{"compound": "ordered Si0.5Sn0.5", "space_group": "P63mc, #186", "system": "under biaxial strain of +1% in the (0001) plane", "method": "PET-OMAD-S (machine-learned potential)", "minimum optical phonon frequency ω_min at the Γ point (imaginary modes negative) [cm⁻¹]": 47.66}
{"compound": "Al2 C1 Cr4 Si1", "space_group": "P-6m2, #187", "system": "pressure: 6 GPa", "method": "r2SCAN", "density of states within about 0.4 eV of the Fermi energy [states/eV per atom]": 0.618, "degree of spin polarisation around EF [%]": -8.75, "maximum site-projected spin moment [μ_B]": 2.293}
{"compound": "PbAg2C2O6", "space_group": "P-3", "system": "on the lattice of CaAg2C2O6", "method": "LDA", "calculated VBM–CBM gap [eV]": 2.60}
{"compound": "Co1 Cr4 Zr1", "space_group": "P4/mmm, #123", "method": "r2SCAN", "remark": "doubtful", "volume per atom [Å³ per atom]": 14.2}
{"compound": "ordered MnSe0.75S0.25", "space_group": "P-43m, #215", "method": "PBEsol", "remark": "not the ground state", "volume per atom [Å³ per atom]": 23.4}
{"compound": "SrPdCl6", "space_group": "R-3m", "method": "HSE06", "remark": "doubtful: it relaxed to a cell whose proportions differ from the given one's by over 8%", "calculated minimum direct energy gap [eV]": 2.472}
{"compound": "C1 N2 O2 Y2", "space_group": "P-3m1, #164", "method": "r²SCAN0", "calculated VBM–CBM gap [eV]": 6.15}
{"compound": "Au1 Ni1 Pt1 Zn1", "space_group": "P4/mmm, #123", "system": "ferromagnetic order", "method": "PBEsol", "density of states within about 0.4 eV of the Fermi energy [states/eV per atom]": 0.923, "degree of spin polarisation around EF [%]": -16.13, "maximum site-projected spin moment [μ_B]": 0.245}
{"compound": "Mg6NiGa2", "space_group": "P-62m", "method": "MS1", "calculated VBM–CBM gap [eV]": 0.00}
{"compound": "Co2 Cr1 Se4", "space_group": "C2/m, #12", "method": "optB88-vdW", "remark": "doubtful: it includes the strain energy of another functional's geometry", "formation energy from the elements [eV per atom]": -0.28}
{"compound": "SrPt4Sb6", "space_group": "C2/c", "method": "MACE-MPA-0 (machine-learned potential)", "volume per atom [Å³ per atom]": 25.1}
{"compound": "KGdTe2", "space_group": "R-3m", "method": "r2SCAN", "magnetization M [μ_B/atom]": 1.75}